Computed values

At the DFT-r2SCAN level, CsRuPt3P2 (Amm2) shows a spin polarization of the current (negative for minority spin) of 0.0 %, a lowest plasma frequency ω_p along any direction of 0.57 eV, a maximum plasma frequency over all directions of 2.79 eV, a ρλ of 33.6 10⁻¹⁶ Ω m², a product of bulk resistivity and mean free path along the most favourable axis of 22.8 10⁻¹⁶ Ω m² and a resistivity–mean free path product along the least favorable axis of 255.4 10⁻¹⁶ Ω m².
According to DFT-PBE, NbPdSi (Pnma) has a spin polarization of the current (negative for minority spin) of 0.0 % and an anisotropy ratio of the plasma frequency (max/min) of 1.07.
According to DFT-r2SCAN, BaPdP (P-6m2) has a spin polarization of the current (negative for minority spin) of 0.0 %, a lowest plasma frequency ω_p along any direction of 1.09 eV, a maximum plasma frequency over all directions of 5.43 eV, a ρλ of 17.9 10⁻¹⁶ Ω m², a product of bulk resistivity and mean free path along the most favourable axis of 12.4 10⁻¹⁶ Ω m² and a resistivity–mean free path product along the least favorable axis of 147.5 10⁻¹⁶ Ω m².
At the DFT-r2SCAN level, AgO (Fm-3m) shows a spin polarization of the current (negative for minority spin) of 0.0 %, a lowest plasma frequency ω_p along any direction of 6.81 eV, a maximum plasma frequency over all directions of 6.81 eV, a ρλ of 6.1 10⁻¹⁶ Ω m², a product of bulk resistivity and mean free path along the most favourable axis of 6.1 10⁻¹⁶ Ω m² and a resistivity–mean free path product along the least favorable axis of 6.1 10⁻¹⁶ Ω m².
At the r2SCAN+rVV10 level, Ti3PdN (I4/mcm) shows a spin polarization of the current (negative for minority spin) of 0.0 %, an rms group velocity of electrons at the Fermi energy of 2.60 10⁵ m/s, a lowest plasma frequency ω_p along any direction of 1.95 eV, a ρλ of 23.1 10⁻¹⁶ Ω m², a product of bulk resistivity and mean free path along the most favourable axis of 15.9 10⁻¹⁶ Ω m² and a resistivity–mean free path product along the least favorable axis of 29.8 10⁻¹⁶ Ω m².
At the DFT-r2SCAN level, CaZn2 (P6/mmm) shows a spin polarization of the current (negative for minority spin) of 0.0 %.
According to DFT-PBE, Sr5HgGe2 (I4/mcm) has a spin polarization of the current (negative for minority spin) of 0.0 %.
At the r2SCAN+rVV10 level, Ho2Sb3Te (P4mm) shows a spin polarization of the current (negative for minority spin) of 0.0 %, an rms group velocity of electrons at the Fermi energy of 6.34 10⁵ m/s, a lowest plasma frequency ω_p along any direction of 2.26 eV, a ρλ of 19.1 10⁻¹⁶ Ω m², a product of bulk resistivity and mean free path along the most favourable axis of 14.5 10⁻¹⁶ Ω m² and a resistivity–mean free path product along the least favorable axis of 52.8 10⁻¹⁶ Ω m².
According to r2SCAN+rVV10, Tl2Ni3IrTe6 (P-3m1) has a spin polarization of the current (negative for minority spin) of 0.0 %, an rms group velocity of electrons at the Fermi energy of 4.88 10⁵ m/s, a lowest plasma frequency ω_p along any direction of 2.22 eV, a ρλ of 38.9 10⁻¹⁶ Ω m², a product of bulk resistivity and mean free path along the most favourable axis of 35.2 10⁻¹⁶ Ω m² and a resistivity–mean free path product along the least favorable axis of 49.0 10⁻¹⁶ Ω m².
At the DFT-r2SCAN level, SrNi2Ge (P63/mmc) shows a spin polarization of the current (negative for minority spin) of 0.0 %.
According to DFT-PBE, Y5Ru2 (C2/c) has a spin polarization of the current (negative for minority spin) of 0.0 %.
According to r2SCAN+rVV10, HfAl7 (P4/mmm) has a spin polarization of the current (negative for minority spin) of 0.0 %, an rms group velocity of electrons at the Fermi energy of 7.36 10⁵ m/s, a lowest plasma frequency ω_p along any direction of 4.35 eV, a ρλ of 12.3 10⁻¹⁶ Ω m², a product of bulk resistivity and mean free path along the most favourable axis of 10.5 10⁻¹⁶ Ω m² and a resistivity–mean free path product along the least favorable axis of 19.0 10⁻¹⁶ Ω m².